Formula & Symmetry & Theory & Result \\
\hline
C₁₄H₁₃BrCl₂N₂O₂PtS & P1̄ & r2SCAN+rVV10 & principal component of the electric field gradient at the sulfur site -8.57 ×10²¹ V/m²; asymmetry parameter of the electric field gradient at S 0.59; S NQCC (absolute value) 14.4 MHz; highest nuclear quadrupole resonance frequency of sulfur 7.60 MHz; principal component of the electric field gradient at the bromine site 71.6 ×10²¹ V/m²; asymmetry parameter of the electric field gradient at Br 0.13 \\
Ba2PaSe2S2 & I4/mmm & r2SCAN+rVV10 & hull distance 72 meV/atom; E_coh 5.41 eV per atom; density ρ 5.41 g/cm³; ΔH_f (incl. SOC) -2.150 eV per atom \\
FeIr₂Cu & R3̄m & DFT (r2SCAN) & enthalpy of formation -0.03 eV per atom \\
K2CdZn2S4 & C2/m & DFT (r2SCAN) & principal component of the electric field gradient at the zinc site -3.52 ×10²¹ V/m²; asymmetry parameter of the electric field gradient at Zn 0.86; Zn NQCC (absolute value) 10.4 MHz; highest nuclear quadrupole resonance frequency of zinc 2.81 MHz \\
In₂USnO₈ & Cmmm & DFT (r2SCAN) & enthalpy of formation -2.29 eV per atom \\
CsLiNpBr5 & C2/c & r2SCAN+U & computed lowest direct bandgap 2.82 eV; computed energy gap including spin-orbit interaction 2.68 eV \\
NbMo3Ga2C2 & P3m1 & DFT (r2SCAN) & shear modulus μ 101 GPa; modulus of elasticity in tension 259 GPa; Poisson's ratio 0.28; density ρ 8.34 g/cm³; B 196 GPa; A_U 0.85 \\
β-Al₂Te₃ & - & r2SCAN+rVV10 & per-atom electron population of the occupied Al(3p) states 1.8; per-atom electron population of the occupied Te(5s) states 1.7; centre of gravity of the occupied Te 5s states with respect to the top of the valence band -10.71 eV; per-atom electron population of the occupied Te(5p) states 4.4; centre of gravity of the occupied Te 5p states with respect to the top of the valence band -2.32 eV \\
YIn₄I₇ & C2/m & r2SCAN+rVV10 & hull distance 67 meV/atom; E_coh 2.91 eV per atom; density ρ 4.93 g/cm³; ΔH_f (incl. SOC) -0.805 eV per atom \\
Rb2KCeF6 & P21/c & r2SCAN+U & spacing between the uppermost valence band and the next one of like spin 0.00 eV \\
ScCuB4 & Pbam & DFT (r2SCAN) & mean Sc Bader volume 9.5 Å³; mean Cu Bader volume 9.8 Å³; mean B Bader volume 8.8 Å³ \\
TiMoB₂ & Amm2 & DFT (r2SCAN) & interband part of Im ε(ω) at a photon energy of 0.5 eV 57; interband part of Im ε(ω) at a photon energy of 0.75 eV 46; interband part of Im ε(ω) at a photon energy of 1 eV 46; interband part of Im ε(ω) at a photon energy of 1.25 eV 42; interband part of Im ε(ω) at a photon energy of 1.5 eV 34; interband part of Im ε(ω) at a photon energy of 2 eV 21 \\